crystal	experiment	theory	density [g/cm³]	cohesive energy [eV/atom]
2H β-copper(I) thiocyanate	CuSCN (phase not stated): density 2.85 g/cm³ (described as amorphous powder)	DFT (r2SCAN)	2.98	4.68